{"compound": "InSe (dopant: Zn, doping density: 10^15.3/cm³, growth: 370 °C at anion share 1)", "method": "Our DFT code (r2SCAN)", "remark": "an upper limit", "log10 of the compensating charge concentration in cm⁻³": 12}
{"compound": "Ca2P2S6", "space_group": "P2_1/c", "method": "r2SCAN+rVV10", "density [g/cm^3]": 2.56, "formation energy ΔE_cp relative to the most competing phases [meV atom⁻¹]": -139, "cohesive energy E_c [eV atom⁻¹]": 4.26}
{"compound": "Th2PtSn2Ge (001)", "space_group": "Imm2", "method": "r2SCAN+rVV10", "γ_surf [J m⁻²]": 0.8}
{"compound": "KSiBO4", "space_group": "P-6", "method": "DFT-r2SCAN", "atomic volume [Å3/atom]": 12}
{"compound": "ThAl4C4 (120)", "space_group": "I4/m", "method": "r2SCAN+rVV10", "remark": "may be polar", "γ_surf [J m⁻²]": 2.1}
{"compound": "BaAuSb", "space_group": "P6_3/mmc", "method": "DFT-PBE", "heat of formation [eV atom⁻¹]": -0.9}
{"compound": "Cu/Cu(100) at +2% strain, 330 K and 0.001 ML/s", "method": "VASP (PBE)", "intralayer diffusion barrier [eV]": 0.575, "activation energy for step descent [eV]": 0.671, "common logarithm of the number of islands per square centimeter": 12.02, "fraction of the seed layer still exposed at 1 ML [%]": 21.3, "atoms incorporated in the seed via site exchange [%]": 0.0}
{"compound": "NbReO6", "space_group": "P2_1", "method": "r2SCAN+rVV10", "computed E_g [eV]": 1.8}
{"compound": "Ti2InN MAX phase", "method": "DFT-r2SCAN", "mean specific surface energy of the Wulff polyhedron [J m⁻²]": 1.71, "dominant facet family's share of the equilibrium crystal shape (ECS) area [%]": 45, "ECS flatness": 1, "elongation of the Wulff shape": 1.15, "equilibrium morphology sphericity": 0.94, "formation energy E_f of 5 nm NPs [eV atom⁻¹]": -1.014}
{"compound": "IrPt2B2", "space_group": "R-3m", "method": "DFT-r2SCAN", "computed E_g [eV]": 0.0}
{"compound": "Cs2LiRhI6", "space_group": "P-3m1", "method": "r2SCAN+rVV10", "atomic volume [Å3/atom]": 38}
{"compound": "Hf2Pb2S", "space_group": "P-3m1", "method": "DFT-r2SCAN", "heat of formation [eV atom⁻¹]": -0.6}